NbSi3C3Sn (space group Pm) by PBEsol -> density of states N(E) averaged over approximately EF ± 0.2 eV 0.360 states/eV per atom, isotropic shear modulus μ (Hill approximation) 77.14 GPa, VRH-averaged elastic modulus E 190.1 GPa, VRH Poisson's ratio 0.232, vL (polycrystal) 6.616 km/s, transverse elastic wave velocity in the polycrystal 3.906 km/s
PdPt (space group P63/mmc) by LDA -> density of states N(E) averaged over approximately EF ± 0.2 eV 1.819 states/eV per atom, average Fermi velocity 3.069 10⁵ m/s
ZnLaSn (space group I4/mmm) by AM05 (remark: doubtful: the average over energy may be far from the value at the Fermi level itself, and can even change the other way) -> density of states N(E) averaged over approximately EF ± 0.2 eV 0.489 states/eV per atom
Mo2NbSe2Te4 (space group P3m1) by OFR2 -> density of states N(E) averaged over approximately EF ± 0.2 eV 0.526 states/eV per atom
Zn2PdHf (space group F-43m) by HSE12 -> density of states N(E) averaged over approximately EF ± 0.2 eV 0.270 states/eV per atom, average Fermi velocity 6.658 10⁵ m/s, isotropic shear modulus μ (Hill approximation) 33.88 GPa, VRH-averaged elastic modulus E 93.71 GPa, C11 149.3 GPa, C12 125.4 GPa
Ta2TiSb (space group Ama2) by PBEsol (remark: doubtful: the average over energy may be far from the value at the Fermi level itself, and can even change the other way) -> density of states N(E) averaged over approximately EF ± 0.2 eV 1.054 states/eV per atom
Zn3V2Nb (space group C2/m), cell parameters taken from NbV2Al3 by LDA -> density of states N(E) averaged over approximately EF ± 0.2 eV 0.865 states/eV per atom
AlInMg (space group Imma) by r2SCAN+SOC (remark: doubtful) -> density of states N(E) averaged over approximately EF ± 0.2 eV 0.374 states/eV per atom
AgZn (space group P4/nmm) by r²SCAN -> density of states N(E) averaged over approximately EF ± 0.2 eV 0.244 states/eV per atom, orientationally averaged unscreened plasma frequency 9.071 eV, in-plane Drude plasma frequency 9.103 eV, ħω_p,c 9.006 eV, directionally averaged resistivity–mean free path product 8.703 10⁻¹⁶ Ω m², product of resistivity and electron mean free path in the ab plane 8.575 10⁻¹⁶ Ω m²
In3S (space group R-3m) by OFR2 -> density of states N(E) averaged over approximately EF ± 0.2 eV 0.339 states/eV per atom, average Fermi velocity 8.814 10⁵ m/s
VSe (vanadium monoselenide) (space group P63/mmc), -2.4% biaxial strain in (0001), no Poisson relaxation by PBEsol (remark: not the ground state) -> density of states N(E) averaged over approximately EF ± 0.2 eV 1.139 states/eV per atom, average Fermi velocity 2.265 10⁵ m/s, spin polarisation of the electronic states near the Fermi level 37.63 %, max. atomic spin moment ms 1.524 Bohr magnetons, energy relative to the unstrained structure 9.072 meV atom⁻¹, avg. in-plane stress (+ = tension) -3.670 GPa
ZnPdLaCa (space group Amm2) by HSEsol -> density of states N(E) averaged over approximately EF ± 0.2 eV 0.623 states/eV per atom, average Fermi velocity 3.814 10⁵ m/s
AlAuNiZr (space group P-6m2) by HSEsol -> density of states N(E) averaged over approximately EF ± 0.2 eV 0.401 states/eV per atom
WTaTiC3 (space group P-6) by r2SCAN+SOC -> density of states N(E) averaged over approximately EF ± 0.2 eV 0.863 states/eV per atom
Ti3Pt (space group Pm-3n), +1% biaxial strain in the (111) plane by MS-B86bl -> density of states N(E) averaged over approximately EF ± 0.2 eV 1.218 states/eV per atom, energy relative to the unstrained structure 1.785 meV atom⁻¹, avg. in-plane stress (+ = tension) 2.235 GPa
Nb2WZr (space group Fm-3m) by MS0 -> density of states N(E) averaged over approximately EF ± 0.2 eV 1.343 states/eV per atom, average Fermi velocity 5.015 10⁵ m/s